First-principles data

Within r2SCAN meta-GGA, KMoO2 (space group P-1) is found to have a theoretical bandgap of 1.71 eV.

In<sub>2</sub>CuNiCo<sub>2</sub>Ti<sub>2</sub> (space group P-4m2) was studied in r2SCAN meta-GGA, where its bulk modulus equals 149 GPa.

Within r²SCAN+U, AlTi2O4 (space group Fd-3m) (remark: not an altermagnet) is found to have a spin polarisation of the current along its most favourable direction of 0.00 %, a max. AM spin splitting of 0.00 eV and an average altermagnetic spin splitting of 0.000 eV.

Within HSE06 hybrid DFT, CrFe<sub>3</sub>O<sub>6</sub> (space group Cm) (remark: the magnetic order is undecided) is found to have a magnetic moment per atom of 0.00 μB/atom.

TiNi<sub>2</sub>BaO<sub>6</sub> (space group P-1) was studied in r²SCAN+U, where its ΔE<sub>f</sub> equals -2.17 eV atom⁻¹.

RhV (space group Pm-3m) was studied in r²SCAN+rVV10, where its crystallographic density D<sub>x</sub> equals 9.26 g/cc, its formation energy with respect to competing phases equals 153 meV per atom, its cohesive energy equals 5.66 eV atom⁻¹ and its density of states at the Fermi level equals 1.07 per eV per atom.

Within r²SCAN+rVV10, Sc4As3 (space group Pnma) (remark: the magnetic order is undecided) is found to have a magnetic moment per atom of 0.19 μB/atom.

Within HSE06 hybrid DFT, GaInMgSe<sub>4</sub> (space group I-4) is found to have a theoretical smallest valence-to-conduction band separation at the same k-point of 2.51 eV.

IrNiCl<sub>5</sub> (space group Immm) was studied in r²SCAN+U+rVV10, where its magnetic moment per atom equals 0.05 μB/atom.

BaCo2RuO5 (space group Cm) was studied in r²SCAN+U (remark: the magnetic order is undecided), where its magnetic moment per atom equals 0.15 μB/atom.

AgSc<sub>2</sub>O<sub>6</sub>P (space group P2/m) was studied in r²SCAN+rVV10, where its ΔE<sub>f</sub> equals -2.83 eV atom⁻¹.

The (113) surface of ScCoPdIn (space group P4/nmm) was studied in r2SCAN meta-GGA, where its γ<sub>surf</sub> equals 1.61 J/m².